Computed values

With DFT-r2SCAN, we obtain for monoclinic Al1 In1 La2 O10 Ta2 in C2/c a volume of 13.7 Å³ per atom. Calculations on trigonal Rh11 Ti1 in P-3m1 with DFT-r2SCAN yield a net magnetic moment μ of 0.00 Bohr magnetons per atom.